isolated yttrium atom adsorbed on the graphene basal plane
functional: r²SCAN+rVV10
minimum adatom–C distance in the ground-state adsorption geometry: 2.58 angstrom
perpendicular height over the clean surface's highest atom, in the most favorable site: 2.13 angstrom
net atomic charge from Bader analysis at the most stable site: 0.99 e
adatom local spin magnetic moment, magnitude, by Hirshfeld analysis at the energetically most favourable site: 1.48 Bohr magnetons